DFT results

Crystal & Symmetry & Case & Theory & Remark & Result & expt. \\
\hline
Pd5Sn & R32 & - & PBEsol & - & formation energy per atom -0.36 eV atom⁻¹ & - \\
Mg3Zn3S2Se2Te2 & P1 & - & r2SCANh & - & calculated bandgap energy 2.36 eV & - \\
CuAl & Cmcm & - & PBEsol & - & intrinsic resistivity at 300 K 5.3 μΩ cm & CuAl (body-centered orthorhombic): resistivity 11.4 μΩ cm \\
RuTi$_{2}$ScN & I4/mcm & - & PBEsol & - & formation energy per atom -1.01 eV atom⁻¹ & - \\
SiGe$_{4}$C & P3m1 & +2.25% uniaxial strain along [1-100] & r2SCAN & - & average strain perpendicular to the loading direction -0.482 % & - \\
Ru$_{2}$V & Immm & - & MACE-MPA-0 (machine-learned potential) & - & formation energy per atom -0.04 eV atom⁻¹ & - \\
Au$_{2}$CaSrAs$_{2}$ & Imm2 & - & HSE06 & doubtful: it includes the strain energy of another functional's geometry & mixing enthalpy with respect to P63/mmc SrAuAs and P63/mmc CaAuAs 8.170 meV per atom & - \\
Cd3Mg2STe4 & Imm2 & - & PBEsol & - & wavenumber of the lowest-lying optical phonon at the Brillouin zone centre (negative if imaginary) 28.99 cm-1 & - \\
Ba2TiMnO6 & Fm-3m & - & PBEsol & not the ground state & formation energy per atom -2.77 eV atom⁻¹ & - \\
Zr$_{2}$HfSe$_{3}$Te$_{3}$ & Cm & - & r2SCAN+rVV10 & - & unit-cell parameter a 14.65 Å; b-axis lattice constant 3.865 Å; lattice constant c 9.538 Å; D$_{calc}$ 6.335 g/cc; mean nearest-neighbour distance 2.744 Å; β angle of the conventional unit cell 107.9 ° & - \\
AlIn$_{3}$S$_{6}$ & Cm & at 6 GPa & rVV10 & - & volume 20.8 Å^3/atom & - \\
GaW$_{2}$C & P6$_{3}$/mmc & at 3 GPa & HSE06 & - & calculated bandgap energy 0.00 eV & - \\
SnPb$_{4}$Te$_{5}$ & R-3m & -2% biaxial strain in the (0001) plane & HSE06 & - & calculated minimum direct band gap 0.871 eV & Pb0.8Sn0.2Te (alloy, Fm-3m): band gap 0.21 eV (300 K, p-type, near-surface region, from extrapolation of capacitance curve, electrolyte capacitance-voltage) \\
Sr3CaSiGeO8 & C2 & - & rigid-ion Morse (force field) & - & bulk modulus B$_{0}$ 70 GPa & - \\
NbTaZr$_{2}$Ge$_{2}$ & Immm & +3% biaxial strain in the (001) plane & HISS & - & volume 19.2 Å^3/atom & - \\
In5N4As & I-4m2 & - & HSE06 & - & density of states N(E) averaged over approximately E$_{F}$ ± 0.2 eV 0.093 states/eV per atom & - \\
SnZrSSe$_{3}$ & P3m1 & - & r2SCAN+D3(BJ) & - & wavenumber of the lowest-lying optical phonon at the Brillouin zone centre (negative if imaginary) 22.91 cm-1 & - \\
Sr3La3P3Te2Se & Cm & - & optB88-vdW & doubtful & electron effective mass m* 0.38 mₑ & - \\
ZnCo$_{2}$Nb & Fm-3m & +2.4% biaxial strain in the (001) plane, other dimensions held & LDA & - & density of states N(E) averaged over approximately E$_{F}$ ± 0.2 eV 0.986 states/eV per atom; mean Fermi speed 2.091 10⁵ m/s; spin polarization around the Fermi energy 9.81 %; largest single-site spin moment (m$_{max}$) 0.159 μB & - \\
SrGeTa$_{2}$O$_{8}$ & C2/m & - & r2SCAN & - & D$_{calc}$ 5.997 g/cc; mean nearest-neighbour distance 1.901 Å; unit-cell parameter a 8.664 Å; b-axis lattice constant 5.801 Å; lattice constant c 7.166 Å; β angle of the conventional unit cell 91.48 ° & - \\
Al$_{5}$P$_{2}$As$_{2}$Sb & R3m & - & r2SCAN+D3(BJ)-ATM & - & formation energy per atom -0.54 eV atom⁻¹ & - \\
Ba$_{4}$SSe$_{3}$ & Cmmm & -1.2% biaxial strain in the (100) plane & B1WC & - & calculated bandgap energy 2.86 eV & - \\
VSc$_{3}$O$_{6}$ & R3 & - & MACE-MPA-0 (machine-learned potential) & - & S-wave velocity of the polycrystalline material 4.303 km s⁻¹; Debye temperature (elastic) 632.1 K & - \\
NbLi$_{3}$Se$_{2}$Te$_{2}$ & Cmm2 & - & HSE06 & - & calculated minimum direct band gap 2.827 eV & - \\
InGeTe$_{2}$ & R-3m & - & r2SCAN & - & volume 28.3 Å^3/atom & - \\
Zr6Ag3AlIn2 & Cmmm & - & r2SCAN & - & volume 20.3 Å^3/atom & - \\
SbBP$_{2}$ & P3m1 & - & HSE06 & - & calculated bandgap energy 0.00 eV & - \\
Nb$_{7}$Hf$_{2}$ & C2/m & - & PET-OMat-S (machine-learned potential) & - & volume 19.1 Å^3/atom & - \\
Ti2NbV2Fe & C2/m & -1.5% biaxial strain in the (100) plane & r2SCAN & - & distance from titanium to the furthest atom in its first coordination sphere 3.135 Å; ε$_{⊥}$ (normal to the (100) plane) 1.567 % & - \\
orthorhombic CuGeO$_{3}$ & - & +1% biaxial strain in the (001) plane, other dimensions held & PBEsol+DMFT & not the ground state & largest local d moment surviving at long times in the paramagnet 0.864 μB; max. instantaneous d moment 0.942 μB & - \\
Ir3SnPb2 & R32 & - & r2SCAN & - & D$_{calc}$ 14.99 g/cc; mean nearest-neighbour distance 2.720 Å; unit-cell parameter a 7.075 Å; lattice constant c 17.01 Å; average distance between Sn and its 6 nearest neighbours 2.708 Å; average distance between Pb and its 6 nearest neighbours 2.774 Å & - \\
beta-AlCo & - & +1.5% shear strain between [001] and [110] & HSE06 & without LO-TO splitting & ω$_{max}$(Γ) 353 cm-1 & - \\